crystal, system, method, remark, "transition-state energy relative to that on the clean surface, both referenced to the gas phase [eV]"
hydrogen transfer to the surface (Si3H8* → SiH3SiHSiH3* + H*) on tetragonal MoSi2(112) with Si termination and an initial Si adatom density of 16.9 nm⁻², supercell area of 1.24 nm², RPBE//rev-vdW-DF2, the layer has a lower arrangement that the search missed; the surface itself rearranges; counts from the reactant's rearranged layer; it binds differently on the clean surface, 0.26
the reaction CH3CH2OH* → CH3CH2O* + H* on Ru(0001) precovered with 1.9 (EtCp) per nm², 1.59 nm² cell, RPBE//rev-vdW-DF2, it binds differently on the clean surface; the clean surface's cell may differ in width, 0.20
the reaction Mo(CO)6* + O* → Mo(CO)5* + CO2* on Mo(110) precovered with 4.6 O per nm², 1.75 nm² cell, optB88-vdW//rev-vdW-DF2, "the same calculation in rev-vdW-DF2 missed its lab check on clean surfaces' barriers; the barrier may be too high, as the path starts above the reactants' lowest state; the clean surface's cell may differ in width", 0.92
reaction Ir(EtCp)(cod)* → Ir(EtCp)* + cod* on Ir(111) precovered with 5.0 O per nm², "1.61 nm² cell, cod: 1,5-cyclooctadiene", RPBE//rev-vdW-DF2, "the barrier may be too high, as the path starts above the reactants' lowest state; DFT didn't follow the whole path; the clean surface's value is doubtful", 0.02
reaction Co(iPr-dad)2* → Co(CH3CH(CH3)NCHCNCH(CH3)CH3)(iPr-dad)* + H* on Co/Si-terminated CoSi(100) precovered with 20.5 Co per nm², "1.56 nm² cell, iPr-dad: 1,4-diisopropyl-1,4-diazabutadiene", optB88-vdW//rev-vdW-DF2, the same calculation in rev-vdW-DF2 missed its lab check on clean surfaces' barriers; a structure isn't fully relaxed; it binds differently on the clean surface, -1.70
the reaction Rh(acac)(cod)* → Rh(CH3C(O)CHC(CH2)O)(cod)* + H* on Rh(111) precovered with 1.3 acac per nm², "1.57 nm² cell, acac: acetylacetonate, cod: 1,5-cyclooctadiene", RPBE//rev-vdW-DF2, -, 0.97
reaction Al(CH3)3* → Al(CH3)2* + CH3* on Al-terminated θ-CuAl2(001) precovered with 1.6 hfac per nm², "1.83 nm² cell, hfac: hexafluoroacetylacetonate", RPBE//rev-vdW-DF2, "the barrier may be far too high, as the path may not begin at the reactant's lowest pose; the surface itself rearranges; the layer rearranges into a higher form than its reference, and a lower one may exist; the clean surface's cell may differ in width", 0.55
reaction Ni(CH2CHCH2)(Cp)* → Ni(cyclo[CCHCHCHCH])(CH2CHCH2)* + H* on Al/Ni-terminated NiAl(110) precovered with 12.8 Al per nm², supercell area of 0.94 nm², r²SCAN+rVV10//rev-vdW-DF2, the same calculation in rev-vdW-DF2 missed its lab check on clean surfaces' barriers; it binds differently on the clean surface, 0.35
reaction CH* → C* + H* on Al/Sc-terminated Al3Sc(111) precovered with 14.6 N per nm², supercell area of 1.16 nm², optB88-vdW//rev-vdW-DF2, "the same calculation in rev-vdW-DF2 missed its lab check on clean surfaces' barriers; the layer has a lower arrangement that the search missed; the barrier may be too high, as the path starts above the reactants' lowest state; the surface itself rearranges; counts from the reactant's rearranged layer; may include a further rebuilding of the surface", -0.20
SiH3Cl* dissociation to SiH2Cl* and H* on the Ni/Si-terminated NiSi(111) surface with 2.6 preadsorbed Si atoms per nm², supercell area of 1.16 nm², r²SCAN+rVV10//rev-vdW-DF2, the same calculation in rev-vdW-DF2 missed its lab check on clean surfaces' barriers; the clean surface's value is doubtful; it binds differently on the clean surface, 0.18